| formula | system | method | remark | ¹⁷O C_Q [MHz] |
|---|---|---|---|---|
| amorphous InGaZnO4 (cooled at 3 K/ps) | O atom (bonded to 2 Ga and 1 Zn; 3.02 Å from the defect) at an O vacancy holding one H (charge -1; as H on metal; the missing O was bonded to 1 Ga and 3 Zn; nearest metals Zn at 2.0 Å, Ga at 2.0 Å, In at 2.1 Å, Zn at 2.8 Å and Ga at 2.9 Å) | HSE06 on r²SCAN geometries | such values missed their lab check; a learned potential made the glass; metals trap two of the electrons, and in HSE06 such forms are almost never as stable as charge +1 | 4.90 |